First-principles data

* Cu2PtCo2(110) (Immm), 8.4 Å thick film: HSE (remark: doubtful: the cells may be in different spin or electronic states, so their differences needn't come from the stated change) electronic DOS in a window of about ±0.2 eV centered on the Fermi energy 0.294 states/eV per atom, electron spin polarization in an energy window around EF -15.48 %, maximum spin magnetic moment on a single atom 2.064 μ_B
* Ga3NiY3Si2(10-10) (P-62m), 17.6 Å thick film: r²SCAN electronic DOS in a window of about ±0.2 eV centered on the Fermi energy 0.413 states/eV per atom
* Mn2Pt5Zn, (100) film, about 8 Å thick ({110} on the underlying cubic axes), with Fe for the outermost Mn: BEEF-vdW electronic DOS in a window of about ±0.2 eV centered on the Fermi energy 0.657 states/eV per atom, electron spin polarization in an energy window around EF -14.31 %, maximum spin magnetic moment on a single atom 3.806 μ_B
* Al5Rh4Ta(110) (P4/mmm), 6.2 Å thick film: GGA-PBEsol electronic DOS in a window of about ±0.2 eV centered on the Fermi energy 0.664 states/eV per atom
* Fe4Mn (Fmmm): r²SCAN electronic DOS in a window of about ±0.2 eV centered on the Fermi energy 0.634 states/eV per atom, electron spin polarization in an energy window around EF 13.51 %, maximum spin magnetic moment on a single atom 2.526 μ_B
* Mo2Si3C5(010) (Imm2), 15.3 Å thick film: r²SCAN electronic DOS in a window of about ±0.2 eV centered on the Fermi energy 0.484 states/eV per atom
* ZnBa2 (I4/mcm): HSE electronic DOS in a window of about ±0.2 eV centered on the Fermi energy 0.852 states/eV per atom
* AlWTaTi, film with its surfaces parallel to the (110) planes, thickness ≈ 12 Å, Ga substituted for the outermost Al: HSE electronic DOS in a window of about ±0.2 eV centered on the Fermi energy 0.481 states/eV per atom